Computed values

Crystal & Case & Theory & Remark & Result \\
\hline
non-crystalline Al$_{2}$O$_{3}$ with 7.2 surface OH groups per square nanometer & reaction O-H* + MoO2Cl2 → O-MoO2Cl* + HCl at a full inhibitor layer of CF3C2H4SH (bound by CF3C2H4SH + OH* → C3H4SF3* + H2O; 2.7 per nm²), 10 Pa gas pressure, 1.11 nm² cell & transition-state theory on ωB97M-V//r2SCAN+rVV10 & not checked against measurements; an unconfirmed saddle; one patch of a glass that a learned potential made; the slab has a lower form; with estimated vibrations & log10 of the first-order rate constant for reaction of the adsorbed species, in s⁻¹, at 400 °C 3.2 \\
dried non-crystalline SiO$_{2}$ featuring exposed, strained Si sites and free OH groups at an areal density of 1.4 nm⁻² & reaction PH2(tBu) → PH2* + tBu* (opening one of the surface's Si-O bonds; PH2(tBu) = (tert-butyl)phosphine), 10 Pa gas pressure, 1.45 nm² cell & transition-state theory on optB88-vdW//r2SCAN+rVV10 & r2SCAN+rVV10 missed its lab check on sticking probabilities; one patch of a glass that a learned potential made; the slab has a lower form; with estimated vibrations & log10 of the first-order rate constant for reaction of the adsorbed species, in s⁻¹, at 250 °C -5.4 \\
β-phase Si$_{3}$N$_{4}$(0001) covered by 6.0 OH and 6.0 NH per nm² & reaction O-H* + Mo(NtBu)2(NMe2)2 → O-Mo(NtBu)(NHtBu)(NMe2)2* (Mo(NtBu)2(NMe2)2 = bis(tert-butylimido)bis(dimethylamido)molybdenum), 10 Pa gas pressure, 1.50 nm² cell & transition-state theory on HSE06-D3(BJ)//r2SCAN+rVV10 & r2SCAN+rVV10 missed its lab check on sticking probabilities; a lower path may exist; the slab has a lower form; with estimated vibrations & log10 of the first-order rate constant for reaction of the adsorbed species, in s⁻¹, at 250 °C 5.5 \\
non-crystalline HfO$_{2}$ with 6.7 surface OH groups per square nanometer & reaction HfCl4 → HfCl3* + Cl* at a full inhibitor layer of bis(dimethylamino)dimethylsilane (bound by SiMe2(NMe2)2 + H* → SiC4H12N* + C2H7N; 1.7 per nm²), less one molecule per cell,, 10 Pa gas pressure, 1.19 nm² cell & transition-state theory on optB88-vdW//r2SCAN+rVV10 & not checked against measurements; one patch of a glass that a learned potential made; with estimated vibrations & log10 of the first-order rate constant for reaction of the adsorbed species, in s⁻¹, at 250 °C 8.2 \\
bare Cu(111) & reaction HfCl4 → HfCl3* + Cl* at a full inhibitor layer of CF3COOH (bound by CF3COOH → C2O2F3* + ½ H2; 6.1 per nm²), 1.48 nm² cell, gas at 10 Pa & transition-state theory on optB88-vdW//r2SCAN+rVV10 & not checked against measurements; the inhibitors move aside, over an unknown barrier; the top may be a constrained point on the way into the layer; with estimated vibrations & log10 of the first-order rate constant for reaction of the adsorbed species, in s⁻¹, at 250 °C -6.8 \\
clean (111) surface of platinum & reaction Ru(tmm)(CO)3 → Ru(tmm)(CO)2* + CO* (Ru(tmm)(CO)3 = tricarbonyl(trimethylenemethane)ruthenium), 10 Pa gas pressure, 1.07 nm² cell & transition-state theory on rev-vdW-DF2//r2SCAN+rVV10 & this method missed its lab check on sticking probabilities; its electronic state is in doubt; the adsorbed molecule has a nearly broken bond & log10 of the first-order rate constant for reaction of the adsorbed species, in s⁻¹, at 250 °C 10.6 \\
silicon (100) surface, 2×1 dimer reconstruction, with one hydrogen atom on each dimer atom & reaction HfCp(OMe)3 → Hf(C5H5)(OMe)2* + OMe* (opening one of the surface's Si-Si bonds; HfCp(OMe)3 = (cyclopentadienyl)trimethoxohafnium), 10 Pa gas pressure, 1.18 nm² cell & transition-state theory on ωB97M-V//r2SCAN+rVV10 & r2SCAN+rVV10 missed its lab check on sticking probabilities; a lower path may exist; with estimated vibrations & log10 of the first-order rate constant for reaction of the adsorbed species, in s⁻¹, at 250 °C -8.0 \\
clean (110) surface of molybdenum & reaction HfCl4 → HfCl4* (between the inhibitors) at a full inhibitor layer of (dimethylamino)trimethylsilane (bound by SiMe3(NMe2) → SiC5H14N* + ½ H2; 2.0 per nm²), 10 Pa gas pressure, 1.54 nm² cell & transition-state theory on rev-vdW-DF2//r2SCAN+rVV10 & not checked against measurements; from a constrained structure, not a true saddle; the inhibitors move aside, over an unknown barrier; the top may be a constrained point on the way into the layer; with estimated vibrations & log10 of the first-order rate constant for reaction of the adsorbed species, in s⁻¹, at 250 °C 9.1 \\
amorphous MoO$_{3}$ with 4.1 × 10¹⁴ OH/cm² (model of Mo native oxide) & reaction O-[C3H9Si]* + HfCl4 → O-HfCl3* + [C3H9Si]Cl at a full inhibitor layer of (dimethylamino)trimethylsilane (bound by SiMe3(NMe2) + H* → SiC3H9* + C2H7N; 2.7 per nm²), 10 Pa gas pressure, 1.46 nm² cell & transition-state theory on rev-vdW-DF2//r2SCAN+rVV10 & not checked against measurements; an unconfirmed saddle; one patch of a glass that a learned potential made; with estimated vibrations & log10 of the first-order rate constant for reaction of the adsorbed species, in s⁻¹, at 250 °C -1.3 \\
bare W(110) & reaction MoOCl4 → MoOCl3* + Cl* at a full inhibitor layer of trimethoxy(propyl)silane (bound by Si(nPr)(OMe)3 → SiC5H13O2* + CH2O* + ½ H2; 2.0 per nm²), less one molecule per cell,, 1.48 nm² cell, gas at 10 Pa & transition-state theory on optB88-vdW//r2SCAN+rVV10 & not checked against measurements; an unconfirmed saddle; other bonds change too; the reference layer relaxed to a lower form; with estimated vibrations & log10 of the first-order rate constant for reaction of the adsorbed species, in s⁻¹, at 400 °C 11.8 \\
Cu$_{2}$O(100) with 5.6 bridging OH per 100 Å² (model for the native oxide on copper) & reaction O-H* + MoOF4 → O-MoF4(OH)*, 10 Pa gas pressure, 1.43 nm² cell & transition-state theory on HSE06-D3(BJ)//r2SCAN+rVV10 & r2SCAN+rVV10 missed its lab check on sticking probabilities; an electron probably moves on adsorption; its electronic state is in doubt; with estimated vibrations & log10 of the first-order rate constant for reaction of the adsorbed species, in s⁻¹, at 250 °C 0.8 \\
bare Ru(0001) & reaction HfCp(NMe2)3 → Hf(C5H5)(NMe2)2* + NMe2* (HfCp(NMe2)3 = (cyclopentadienyl)tris(dimethylamido)hafnium) at a full inhibitor layer of butylamine (bound by BuNH2 → C4H10N* + ½ H2; 2.5 per nm²), 1.57 nm² cell, gas at 10 Pa & transition-state theory on optB88-vdW//r2SCAN+rVV10 & not checked against measurements; an unconfirmed saddle; the inhibitors move aside, over an unknown barrier; with estimated vibrations & log10 of the first-order rate constant for reaction of the adsorbed species, in s⁻¹, at 250 °C -14.5 \\